a-InGaZnO4 model prepared by cooling at 270 K/ps, In atom (neighbours O at 2.10, 2.17, 2.20, 2.23, 2.24 and 2.32 Å; nearest metal Zn at 2.96 Å; 2.81 Å from the defect) at interstitial H (charge +1; as a hydroxyl; nearest metals Zn at 2.4 Å, Zn at 2.5 Å, Ga at 2.6 Å, In at 2.8 Å and Zn at 2.8 Å); HSE06 on r2SCAN geometries (remark: such values missed their lab check, which had only other elements; a learned potential made the glass; includes a lasting rearrangement of the glass; the sign means little, as η is near 1); ¹¹⁵In quadrupole coupling C_Q (eQV_zz/h): -238 MHz; quadrupolar asymmetry parameter ηQ: 0.91